## Na3Ba3As2Bi, (10-10) surface slab, about 7 Å thick (on the ordered crystal's own axes), with Sr for the outermost Ba
HISS results
calculated lowest direct bandgap: 0.580 eV

## ZrSnSe4 [No. 11], atomically thin sheet, 2 layers
r2SCAN+D3(BJ) results
calculated lowest direct bandgap: 1.240 eV

## HfTiSi2O8(0 1 0) slab [No. 71], 9.4 Å film
HISS results
calculated lowest direct bandgap: 3.268 eV

## GaAl2As2Sb(0 1 0) slab [No. 44], 12.4 Å film
DFT-HSE06 results
calculated lowest direct bandgap: 1.778 eV

## Pb3Sn2S4Se(1 0 0) slab [No. 107], 8.3 Å film
HISS+SOC results
remark: doubtful: the cells may differ in a second way, such as a distortion that only some of them made, so their differences needn't come from the stated change
calculated lowest direct bandgap: 1.310 eV

## Pb4SSe2Te(11-20) slab [No. 160], 4.3 Å film
DFT-HSE06 results
calculated lowest direct bandgap: 2.170 eV

## Ag2GeSSe2 [No. 36]
r2SCAN+rVV10 results
calculated lowest direct bandgap: 0.760 eV

## CdInSbSe, (11-20) film, about 9 Å thick (on the ordered crystal's own axes), with P for the outermost Sb
DFT-PBEsol results
calculated lowest direct bandgap: 1.016 eV

## Hf4TiSSe9 [No. 8], atomically thin sheet, 2 layers
HSE06+D3 results
calculated lowest direct bandgap: 0.967 eV

## GaAl3As3Sb [P3m1], (11-20) surface, 6.1 Å film
DFT-HSE06 results
calculated lowest direct bandgap: 1.289 eV

## NaAlSe2(0 1 0) slab [No. 15], 13.2 Å film
DFT-HSE06 results
calculated lowest direct bandgap: 3.751 eV

## SrTeO4 (strontium tellurate) [No. 15], (0 0 1) surface plane, 4.1 Å film
HSE03 results
calculated lowest direct bandgap: 3.011 eV